Calculated properties

Within HSE06, KCu2PS4 [No. 31] is found to have a calculated least direct gap of 2.66 eV.

Within HSE06, wurtzite-derived Mg2SbN3 is found to have a calculated least direct gap of 2.73 eV and a calculated band gap with spin-orbit coupling of 2.73 eV.

Ba3PtO4 [C2/m] was studied in HSEsol, where its calculated least direct gap equals 1.45 eV, its calculated band gap with spin-orbit coupling equals 1.31 eV, its density equals 7.78 g/cm³ and its energy above competing phases equals -3 meV/atom.

La2NSeF [No. 11] was studied in HSE06, where its calculated least direct gap equals 3.11 eV and its calculated band gap with spin-orbit coupling equals 2.84 eV.